First-principles data

| Compound | Space group | Method | Result |
|---|---|---|---|
| LiMo$_{6}$S$_{8}$ (lithium molybdenum sulfide) | R-3, no. 148 | r2SCAN | Mo NQCC (absolute value) 1.43 MHz; highest-frequency Mo NQR line 0.396 MHz |
| AuZn$_{2}$Ga intermetallic | P2$_{1}$/m, no. 11 | r2SCAN | Ga NQCC (absolute value) 27.5 MHz; highest-frequency Ga NQR line 15.1 MHz |
| BaHf$_{2}$CuAs$_{4}$ (barium hafnium copper arsenide) | Cmcm, no. 63 | r2SCAN | Hf NQCC (absolute value) 196 MHz; highest-frequency Hf NQR line 40.0 MHz; zz component of the Cu electric-field-gradient tensor in its principal axis system -2.40 ×10²¹ V/m²; EFG asymmetry (Cu) 0.77; Cu NQCC (absolute value) 12.8 MHz; highest-frequency Cu NQR line 6.98 MHz |
| Pb$_{4}$ZrSb$_{3}$O$_{13}$ | R3m, no. 160 | r2SCAN | Sb NQCC (absolute value) 100 MHz; highest-frequency Sb NQR line 29.8 MHz |
| BaCa$_{3}$Zn intermetallic | P2$_{1}$/m, no. 11 | r2SCAN | Zn NQCC (absolute value) 3.11 MHz; highest-frequency Zn NQR line 0.922 MHz |
| La$_{3}$ONTe$_{2}$ | Pnma, no. 62 | r2SCAN+rVV10 | N NQCC (absolute value) 0.732 MHz; highest-frequency N NQR line 0.607 MHz |
| Sr$_{2}$Zn$_{3}$AlSi$_{4}$ (strontium zinc aluminum silicide) | P-4m2, no. 115 | r2SCAN | Al NQCC (absolute value) 4.80 MHz; highest-frequency Al NQR line 1.44 MHz |
| CuMg(SO$_{4}$)$_{2}$ | P2$_{1}$/c, no. 14 | r2SCAN+U | Mg NQCC (absolute value) 4.95 MHz; highest-frequency Mg NQR line 1.35 MHz; zz component of the S electric-field-gradient tensor in its principal axis system -1.84 ×10²¹ V/m²; EFG asymmetry (S) 0.71; S NQCC (absolute value) 3.08 MHz; highest-frequency S NQR line 1.67 MHz |
| LiBNH$_{5}$ | Pbca, no. 61 | r2SCAN+rVV10 | B NQCC (absolute value) 0.245 MHz; highest-frequency B NQR line 0.137 MHz; zz component of the N electric-field-gradient tensor in its principal axis system -7.34 ×10²¹ V/m²; EFG asymmetry (N) 0.39; N NQCC (absolute value) 3.63 MHz; highest-frequency N NQR line 3.07 MHz |
| BaSrIrCu | R3m | r2SCAN+rVV10 | Sr NQCC (absolute value) 8.52 MHz; highest-frequency Sr NQR line 1.42 MHz; zz component of the Cu electric-field-gradient tensor in its principal axis system 4.08 ×10²¹ V/m²; EFG asymmetry (Cu) 0.00; Cu NQCC (absolute value) 21.7 MHz; highest-frequency Cu NQR line 10.9 MHz |
| Sr$_{2}$PdPt$_{4}$Ge$_{3}$ (strontium palladium platinum germanide) | P-4m2, no. 115 | r2SCAN | Pd NQCC (absolute value) 18.5 MHz; highest-frequency Pd NQR line 5.55 MHz |
| NaLiMnO$_{3}$ (sodium lithium manganese oxide) | C2/m, no. 12 | r2SCAN+U | Mn NQCC (absolute value) 10.4 MHz; highest-frequency Mn NQR line 2.75 MHz |